Calculated properties

Crystal; System; Method; Remark; Binding energy (positive if bound) relative to 2 separate atoms of interstitial H 1.8 Å into the amorphous Si3N4 (Fermi level at the CBM of GaN) [eV]
missing nitrogen atom with 2 added hydrogen atoms near the interface of Si3N4 with the polar faces of GaN; 1.4 Å into amorphous Si3N4 from interface 2 (N face, (000-1), of GaN); HSE06; "one site in one model; not checked against measurements"; -0.06